DFT results

Rb2Ga2O(OH)6 in Aea2 | r²SCAN | electron effective mass 0.46 m_e
La3Ga4Ge2 in C2/m | r²SCAN | elastic constant (C44) 50.2 GPa | elastic constant (C55) 42.9 GPa | elastic constant (C66) 77.1 GPa | elastic constant (C15) -13.2 GPa | elastic constant (C25) -0.4 GPa | elastic constant (C35) -18.5 GPa